HSE06 gives KAgYCl5 [C2/c, #15] a computed energy gap of 5.0 eV.